First-principles data

compound & space group & system & theory & result \\
\hline
Ni9AuSn2 & #123 & constrained to the Ni9InSn2 lattice & GGA-PBEsol & average nearest-neighbor distance 2.593 angstrom; average distance from the Au site to its 12 nearest neighbors 2.592 angstrom \\
HfTaSeTe3 & #6 & +2% (001) biaxial strain, out-of-plane dimension fixed & r2SCAN+rVV10 & average nearest-neighbor distance 2.732 angstrom; shortest bond length from Se to its first coordination sphere 2.636 angstrom; longest Se bond length in the first coordination shell 2.660 angstrom \\
TiPt4S4Se6 & #156 & shear strain of +2.25% between the [1-100] and [0001] directions & r2SCAN+D3(BJ) & average nearest-neighbor distance 2.463 angstrom; shortest bond length from S to its first coordination sphere 2.402 angstrom; longest S bond length in the first coordination shell 2.448 angstrom \\
Ba6SiGeO2 & #121 & uniaxial [110] strain of +3%, laterally clamped & r²SCAN & average nearest-neighbor distance 2.875 angstrom; shortest bond length from Ge to its first coordination sphere 3.442 angstrom; longest Ge bond length in the first coordination shell 3.838 angstrom \\
KLiTlAs & #160 & constrained to the KLiTlSb lattice & GGA-PBEsol & average nearest-neighbor distance 3.023 angstrom; average distance from the As site to its 3 nearest neighbors 2.719 angstrom \\
CrB-type tantalum monoboride & - & +1% (001) biaxial strain, out-of-plane dimension fixed & r²SCAN & average nearest-neighbor distance 2.150 angstrom; shortest bond length from Ta to its first coordination sphere 2.410 angstrom; longest Ta bond length in the first coordination shell 2.595 angstrom \\
FeCoPd6 & #123 & -2.25% (001) biaxial strain, out-of-plane dimension fixed & GGA-PBEsol & average nearest-neighbor distance 2.633 angstrom; shortest bond length from Co to its first coordination sphere 2.633 angstrom; longest Co bond length in the first coordination shell 2.662 angstrom \\
Nb7Ni & #166 & constrained to the Nb7Pt lattice & r²SCAN & average nearest-neighbor distance 2.772 angstrom; average distance from the Ni site to its 14 nearest neighbors 3.016 angstrom \\
MoIrSi & #62 & constrained to the MoCoSi lattice & r²SCAN & average nearest-neighbor distance 2.320 angstrom; average distance from the Ir site to its 4 nearest neighbors 2.296 angstrom \\
AuPbBi & #156 & +2% (0001) biaxial strain, out-of-plane dimension fixed & r²SCAN & average nearest-neighbor distance 2.880 angstrom; shortest bond length from Au to its first coordination sphere 2.840 angstrom; longest Au bond length in the first coordination shell 2.961 angstrom \\
NbTa3Co7Cu & P3m1 & +1.5% shear strain between [1-100] and [0001] & GGA-PBEsol & average nearest-neighbor distance 2.462 angstrom; shortest bond length from Nb to its first coordination sphere 2.736 angstrom; longest Nb bond length in the first coordination shell 2.926 angstrom \\
Cu3Mo13 & #38 & shear strain of +1.5% between the [100] and [001] directions & r²SCAN & average nearest-neighbor distance 2.636 angstrom; shortest bond length from Mo to its first coordination sphere 2.651 angstrom; longest Mo bond length in the first coordination shell 3.177 angstrom \\